Calculated properties

When Nb3CN2 (No. 38) is calculated with LAK, the electronic DOS in a window of about ±0.2 eV centered on the Fermi energy is 0.216 states/eV per atom.